DFT results

crystal & symmetry & system & functional & remark & result \\
\hline
monoclinic SiGeN$_{2}$O & P2$_{1}$, No. 4 & +1% biaxial strain parallel to (100) & DFT-PBEsol & doubtful & hole effective mass m$_{h}$* harmonically averaged over directions 5.939 m_e \\
cubic Cs$_{2}$CuF$_{6}$ & Fm$\bar{3}$m, No. 225 & -1.5% biaxial strain parallel to (001) & PW91 & - & magnetic moment per atom 0.11 μB/atom \\
orthorhombic WVO$_{4}$ & Cmmm, No. 65 & - & RPBE & - & magnetic moment per atom 0.37 μB/atom \\
trigonal ordered Si$_{0.5}$Ge$_{0.5}$ & P3m1, No. 156 & at 4 gigapascals & PET-MAD-S 1.6 (machine-learned potential) & - & cell volume per atom 20.5 Å³/atom \\
Ti3Hf2C2N3 & Imm2 & +2% biaxial strain in the (001) plane, other dimensions held & DFT (LDA) & - & electronic DOS in a window of about ±0.2 eV centered on the Fermi energy 0.353 states/eV per atom \\
tetragonal SrCaVO$_{4}$ & I4mm, No. 107 & - & MACE-MPA-0 (machine-learned potential) & - & stiffness matrix element C44 58.91 GPa \\
monoclinic InB$_{2}$N$_{2}$P & Cm, No. 8 & - & DFT (LDA) & - & hole effective mass m$_{h}$* harmonically averaged over directions 1.025 m_e \\
tantalum(IV) selenide (TaSe$_{2}$) & - & 2D sheet & DFT (LDA) & - & work function φ 5.64 eV \\
hexagonal GdAgGe & P$\bar{6}$2m, No. 189 & +0.8% biaxial strain parallel to (0001) & DFT-PBEsol & - & electronic DOS in a window of about ±0.2 eV centered on the Fermi energy 0.157 states/eV per atom; spin polarisation in the vicinity of the Fermi level -2.69 %; largest on-site spin moment 6.808 μB; strain energy 1.042 meV atom⁻¹; average of the two in-plane principal stresses (tension taken as positive) 1.069 GPa \\
orthorhombic Zn$_{4}$S$_{5}$F$_{3}$ & Imm2, No. 44 & in the Ni$_{4}$S$_{5}$F$_{3}$ lattice & DFT-PBE & - & electronic DOS in a window of about ±0.4 eV centered on the Fermi energy 0.223 states/eV per atom \\
cubic Ba$_{2}$TiRuO$_{6}$ & Fm$\bar{3}$m, No. 225 & input cell with Fm-3m symmetry & DFT-HSE06 & - & magnetic moment per atom 0.20 μB/atom \\
ErNbO4 & I-4m2 & (001) biaxial strain, ε = -2% & DFT-PBEsol & - & unit cell dimension a 3.913 Å; cell parameter along the c axis 11.11 Å; mass per unit volume 6.328 g/cc; mean nearest-neighbour distance 1.999 Å; shortest center-to-vertex distance in the Nb coordination polyhedron 1.971 Å; maximum first-shell bond length around niobium 1.982 Å \\